Calculated properties

Compound  Case  Method  Remark  Mean length of the bonds involved in the stretch [angstrom]
a-SiO₂ (4.1 OH/nm²)  band of the Si-O stretch of OH bonded to Hf and Si (one mode per cell) at the reacting site after the step O-H* + O-Hf(OH)3* → (O)2Hf(OH)2* + H2O (earlier: HfCl4 binds at O-H and loses Cl as HCl, then H2O replaces the grafted group's Cl with OH, releasing HCl (three times)), cell area 1.5 nm²  rev-vdW-DF2  one small patch, and a learned potential made the glass; the product may have lower forms  1.674